| Compound | System | Theory | Remark | Hirshfeld magnetic moment of Sc [μ_B] | N↑ − N↓ [μ_B] |
|---|---|---|---|---|---|
| single Sc atom on freestanding pristine monolayer 1T-TiS₂ | transition state for permeation through the layer | r2SCAN+rVV10 | the spin state depends on the k-mesh | 0.29 | 2.17 |